{"compound": "Mo adatom on W(100)", "method": "transition-state theory on r2SCAN+rVV10", "remark": "this method missed its lab check on barriers; the slab's magnetism may be an artefact", "hopping rate per path in the second easiest direction at 25 °C [s⁻¹]": 1.2e-27, "hopping rate per path in the second easiest direction at 100 °C [s⁻¹]": 1.1e-19, "hopping rate per path in the second easiest direction at 250 °C [s⁻¹]": 1.3e-10, "hopping rate per path in the second easiest direction at 400 °C [s⁻¹]": 1.4e-05}
{"compound": "gas-phase dissociation InCl3(NCMe)⁺ → InCl2(NCMe)⁺ + Cl", "system": "NCMe: acetonitrile", "method": "ωB97M-V//ωB97X-D3(BJ)", "remark": "not checked against measurements", "E_diss at 0 K [eV]": 0.80}
{"compound": "cubic boron monoarsenide", "system": "hydrogen diffusing interstitially, path: the lowest for long-range travel, charge +1", "method": "hybrid DFT (HSE06)", "remark": "not checked against measurements", "lowest principal value of the elastic dipole difference, saddle point minus orientation-averaged ground state (positive = expansive) [eV]": -4.9, "intermediate principal value of the saddle-point elastic dipole tensor relative to the orientation-averaged ground state (positive = expansive) [eV]": -2.4, "largest eigenvalue of ΔPij = Pij(saddle) − ⟨Pij(ground state)⟩ averaged over orientations (positive for lattice expansion) [eV]": -1.5}
{"compound": "thermal ALD of Ru on Ru(10-15) using (ethylbenzene)(1,3-cyclohexadiene)Ru(0) followed by N2H4", "system": "doses: 10 Pa for 2 s then 100 Pa for 10 s, with 5 s purges, PhEt: ethylbenzene, chd: 1,3-cyclohexadiene", "method": "a mean-field microkinetic model on RPBE//rev-vdW-DF2 (worse than guessing on published processes)", "remark": "this model missed its lab check; every site acts as a step edge in the model; the precursor already loosens a ligand as it lands; the model has no sink for the precursor's carbon, so any that stays limits growth; self-limited growth", "net Ru GPC at 100 °C [atoms/nm²]": 0.87}
{"compound": "NH2/NH-terminated β-Si3N4(0001) with 6.0 NH2 nm⁻² and 6.0 NH nm⁻²", "system": "C atom (in C8H11O2Si; bonded to 3 H and O; one of 2 alike) of the adsorbed product of the step N-H* + SiPh(OMe)3 → N-SiPh(OMe)2* + MeOH, coverage 0.67 per nm²", "method": "HSE06 ΔSCF on r2SCAN+rVV10 geometries", "remark": "not checked against measurements; the product may have lower forms", "core-level C 1s binding-energy shift (relative to C bonded to 3 H and O in gaseous SiPh(OMe)3) [eV]": -1.49}
{"compound": "free pair of neutral fluorine and tantalum atoms", "system": "lowest electronic state found, relative to the separate atoms", "method": "scalar-relativistic CCSD(T)", "remark": "not checked against measurements", "energy relative to the separated atoms at R = 0.5 Å [eV]": 949.2, "energy relative to the separated atoms at R = 0.6 Å [eV]": 514.5, "energy relative to the separated atoms at R = 0.7 Å [eV]": 284.8}
{"compound": "SiH3(NiPr2) adsorbed on 4H-SiC(0001), with one H on each top Si atom", "system": "coverage 1.02 per nm², intact", "method": "r2SCAN+rVV10", "remark": "not checked against measurements", "E_ads (negative for stable adsorption) [eV]": -0.42}
{"compound": "amorphous indium gallium zinc oxide with an atomic ratio of In:Ga:Zn = 4:1:1", "system": "Ga atom (bonded to 4 O at 1.82 to 1.85 Å), defect-free, quenched sample 3", "method": "r2SCAN with semicore states", "remark": "such values missed their lab check; a learned potential made the glass", "nuclear quadrupole coupling constant C_Q of ⁷¹Ga [MHz]": 20.7}
{"compound": "amorphous HfO2 with 6.7 OH per nm²", "system": "reaction MoO2Cl2 → MoO2Cl* + Cl* at a full inhibitor layer of butanethiol (bound by BuSH + OH* → C4H9S* + H2O; 3.3 per nm²), less one molecule per cell,, 1.19 nm² cell", "method": "HSE06-D3(BJ)//r2SCAN+rVV10", "remark": "not checked against measurements; from a constrained structure, not a true saddle; one patch of a glass that a learned potential made", "ETS − E(separated reactants) [eV]": -1.22, "energy barrier with respect to the adsorbed state [eV]": 0.13, "shift of the transition-state energy by the inhibitor, inhibited less uninhibited surface, each at its best site [eV]": 0.62}
{"compound": "amorphous SiO2 with a free OH density of 1.4 nm⁻²", "system": "etch step (*O)3SiF + HF(g) → (*O)2SiF2 + *OH (HF breaking the Si-O back bond), at the Si that starts bonded to F at 1.58, O at 1.62, O at 1.64 and O at 1.66 Å, whose 1.66 Å bond breaks, 1.45 nm² cell", "method": "HSE06-D3(BJ)//r2SCAN+rVV10 with a ωB97M-V cluster correction", "remark": "r2SCAN+rVV10 missed its lab check on barriers; one patch of a glass that a learned potential made; one site of one small amorphous model; the surface is metastable, as it has a lower form", "reaction barrier measured from the adsorbed initial state [eV]": 0.88, "relative TS energy (separated reactants = 0) [eV]": 0.48, "energy barrier for the reverse reaction [eV]": 2.35}
{"compound": "bare (101) surface of anatase TiO2", "system": "ordered monolayer of the alcohol C8H18O (R-OH → RO* + H*, R = octyl, H* on a surface anion), 3.45 molecules per nm², 2 per cell", "method": "rev-vdW-DF2", "remark": "not checked against measurements; protons moved, so the layer isn't quite the equation's product", "average reaction energy per adsorbate (uncoated surface and gas as reference, negative = favourable) [eV]": -1.46, "energy change per unit area on reaction of the gas with the uncoated surface (negative if energy is released) [eV/nm²]": -5.0}
{"compound": "amorphous InGaZnO4 (cooled at 270 K/ps)", "system": "Ga atom (bonded to 4 O and 1 H; to 4 O without the defect; 1.79 Å from the defect) at an O vacancy holding two H (charge 0; as two H on metals; the missing O was bonded to 2 In and 2 Zn; nearest metals Zn at 1.8 Å, Zn at 2.0 Å, In at 2.2 Å, Ga at 3.4 Å and Ga at 3.5 Å)", "method": "DFT (r2SCAN)", "remark": "not checked against measurements; a learned potential made the glass; includes a lasting rearrangement of the glass; with the core hole its sign may differ", "initial-state Ga 1s binding energy relative to the average for gallium in the defect-free film [eV]": 0.01, "Ga 1s binding energy shift without final-state effects, relative to the same atom in the absence of the defect [eV]": -0.26}
{"compound": "copper", "space_group": "No. 225", "system": "free-standing [111] NW (diameter 0.85 nm), 31 atoms per repeat", "method": "DFT (r2SCAN)", "remark": "this method missed its lab check on elements' work functions", "work function [eV]": 4.31}
{"compound": "gaseous Zr(OMe)4(PMe3)", "method": "PBE0-D3(BJ)", "total dipole moment [D]": 3.06, "ε_HOMO [eV]": -6.57, "calculated E_gap (HOMO-LUMO) [eV]": 6.22, "zero-point energy (ZPE) [kJ mol⁻¹]": 730.5, "standard molar entropy S°_m(298 K) [J/(mol K)]": 700, "harmonic frequency of the strongest IR band [cm^-1]": 1215}
{"compound": "interface between Si4O5N2 and Si(001)", "system": "Si dangling bond (backed by three Si, a centre of the Pb family) near the interface, 0.9 Å into the Si from interface 1", "method": "hybrid DFT (HSE06)", "remark": "one site in one model; shallow levels aren't counted", "most stable defect charge state with the Fermi energy at the top of the silicon valence band [e]": 0.00, "equilibrium charge state at EF = EC in Si [e]": -1}
{"compound": "cyclo[CH2CHCHCHCH2CHCHCH]* → cyclo[CH2CHCHCHCHCHCHCH]* + H* on Al-terminated θ-CuAl2(001)", "method": "rev-vdW-DF2", "remark": "not checked against measurements", "energy of reaction with all species adsorbed separately [eV]": 0.44}